When an O atom (bonded to 3 Ga at 1.89 to 1.90 Å) in amorphous Ga$_2$O$_3$ (a-Ga$_2$O$_3$) (melt-quench model no. 7, without defects) is calculated with r²SCAN with semicore states (remark: such values missed their lab check; a learned potential made the glass), the ¹⁷O QCC (C_Q) is 5.76 MHz.
When an O atom (bonded to 1 In, 1 Ga and 2 Zn; 3.96 Å from the defect) at interstitial H (charge -1; as a hydroxyl; nearest metals Ga at 2.6 Å, Ga at 2.7 Å, In at 2.9 Å, Ga at 3.0 Å and Ga at 3.4 Å) in amorphous InGaZnO$_4$ (a-InGaZnO$_4$) is calculated with LAK on r²SCAN geometries (remark: such values missed their lab check; a learned potential made the glass; metals trap two of the electrons, and in HSE06 such forms are almost never as stable as charge +1; includes a lasting rearrangement of the glass), the ¹⁷O QCC (C_Q) is 3.50 MHz.
When an O atom (bonded to 1 In and 2 Ga; 2.50 Å from the defect) at interstitial H (charge -1; as H on metal; nearest metals Ga at 1.8 Å, In at 1.9 Å, Ga at 2.8 Å, Ga at 3.0 Å and Zn at 3.2 Å) in amorphous indium gallium zinc oxide with an atomic ratio of In:Ga:Zn = 1:4:1 is calculated with DFT (r2SCAN) (remark: such values missed their lab check; a learned potential made the glass; usually not the lowest form at this charge), the ¹⁷O QCC (C_Q) is 5.39 MHz and the electric field gradient asymmetry parameter is 0.08.
We ran HSE06 on r²SCAN geometries on an O atom (bonded to 1 In and 3 Ga; to 1 In and 2 Ga without the defect; 3.23 Å from the defect) at an O vacancy holding two H (charge +2; as one H on metal and a hydroxyl; the missing O was bonded to 2 In and 2 Ga; nearest metals Ga at 1.7 Å, In at 2.3 Å, In at 2.4 Å, Ga at 2.6 Å and In at 3.5 Å) in amorphous indium gallium zinc oxide with an atomic ratio of In:Ga:Zn = 3:2:1 (remark: such values missed their lab check; a learned potential made the glass; the sign means little, as η is near 1) and found that its ¹⁷O QCC (C_Q) is 1.48 MHz.